First-principles data

formula, symmetry, method, DOS within ~0.4 eV of EF [states/eV per atom], polycrystalline shear modulus in the Voigt-Reuss-Hill approximation [GPa], E_Hill [GPa], max. Γ phonon freq. (computed cell) [cm-1], Hill-averaged Poisson ratio, aggregate compressional wave velocity VP [km/s]
HfTa3In8, I4/mmm, PBEsol, 0.439, 38.41, 102.4, 177.4, 0.333, 3.800